beta-magnesium pyrophosphate (C2/m, No. 12), Cu atom occupying a Mg lattice site (Cu_Mg) by r2SCAN with HSE06 band edges → free-to-bound emission linewidth at 300 K (hole capture in charge state -1) 0.77 eV